Computed values

| compound | symmetry | system | functional | result |
|---|---|---|---|---|
| SrCO$_3$ | R3m | - | BEEF-vdW | lowest zone-center optical phonon frequency (negative if imaginary) 57.33 cm⁻¹ |
| AgCu$_3$Al$_2$ | P3m1 | - | EAM (force field) | lowest zone-center optical phonon frequency (negative if imaginary) 43.11 cm⁻¹ |
| Ti3Fe | Immm | - | DFT-PBEsol | lowest zone-center optical phonon frequency (negative if imaginary) 153.9 cm⁻¹ |
| Mg3Lu | Fm-3m | - | LDA+U | lowest zone-center optical phonon frequency (negative if imaginary) 159.8 cm⁻¹ |
| Ga2BAs3 | Imm2 | on the lattice of Ga2BP3 | DFT-r2SCAN | lowest zone-center optical phonon frequency (negative if imaginary) 71.08 cm⁻¹ |
| CaMnBr$_5$Cl | P1 | - | r2SCAN+rVV10 | lowest zone-center optical phonon frequency (negative if imaginary) 19.95 cm⁻¹ |
| SiCN$_2$ | Pmn2$_1$ | - | DFT-PBEsol | lowest zone-center optical phonon frequency (negative if imaginary) 154.9 cm⁻¹; ⟨ε$_∞$⟩ 5.687; zero-frequency electronic refractive index (directional average) 2.385 |
| YCuS2 | P3m1 | on the lattice of YCuSe2 | DFT (LDA) | lowest zone-center optical phonon frequency (negative if imaginary) 59.89 cm⁻¹ |
| CrTiWN$_3$ | P3m1 | - | DFT-r2SCAN | lowest zone-center optical phonon frequency (negative if imaginary) 146.6 cm⁻¹ |
| TiNi$_2$ | Fd-3m | - | DFT-r2SCAN | lowest zone-center optical phonon frequency (negative if imaginary) -31.25 cm⁻¹ |
| AgAl$_2$O$_3$Br | Cm | cell parameters taken from AgAl$_2$O$_3$I | DFT-r2SCAN | lowest zone-center optical phonon frequency (negative if imaginary) 31.42 cm⁻¹ |
| Ga$_2$Al$_3$P$_3$As$_2$ | R3m | biaxially strained by -1% in the (0001) plane | DFT-PBEsol | lowest zone-center optical phonon frequency (negative if imaginary) 48.61 cm⁻¹; ⟨ε$_∞$⟩ 9.825; zero-frequency electronic refractive index (directional average) 3.134 |